DFT results

| Compound | Space group | Theory | Enthalpy of formation [eV per atom] |
|---|---|---|---|
| HfPtZn | Cmcm | DFT-r2SCAN | -0.91 |
| Zr₃Mn₄Si₄ | Immm | DFT-r2SCAN | -0.66 |
| Sr₃Ga₂O₆ | R3c | DFT-r2SCAN | -2.65 |
| Li₂Ag₅Cd₅ | P3m1 | r²SCAN+rVV10 | -0.13 |